Simulation summary

Task: estimate the SevenNet-l3i5 (machine-learned potential) result for Zr2GaN [R3m].
Answer: lowest zone-centre optic mode frequency (negative when imaginary) 101.0 1/cm

Task: estimate the PET-OMAD-S (machine-learned potential) result for ordered TaW0.5Mo0.5 [#99].
Answer: lowest zone-centre optic mode frequency (negative when imaginary) 109.6 1/cm

Q: What does DFT-PBEsol give for Al3Cu2CoZrSc2 [#38]?
A: The lowest zone-centre optic mode frequency (negative when imaginary) is 129.2 1/cm.

Q: What does DFT-PBEsol give for In5Ni2Zr [#139]?
A: The lowest zone-centre optic mode frequency (negative when imaginary) is 73.11 1/cm.

Task: estimate the DFT-PBEsol result for CuGdGe [#194].
Answer: lowest zone-centre optic mode frequency (negative when imaginary) -48.67 1/cm

Task: estimate the DFT-PBEsol result for PtTa [#63].
Answer: lowest zone-centre optic mode frequency (negative when imaginary) 87.05 1/cm

Q: What does DFT-r2SCAN give for ZnCo4Hf5 [#123] (remark: doubtful)?
A: The lowest zone-centre optic mode frequency (negative when imaginary) is 49.32 1/cm.

Q: What does DFT-PBEsol give for SnNi2Zr [#194]?
A: The lowest zone-centre optic mode frequency (negative when imaginary) is 95.17 1/cm.